At the DFT (r2SCAN) level, Li8SeO3 (Pm-3m) (remark: doubtful: it includes the strain energy of another functional's geometry) shows a mixing energy relative to Li$_{2}$O and Li$_{2}$Se in the Fm$\bar{3}$m structure of 177.8 meV per atom.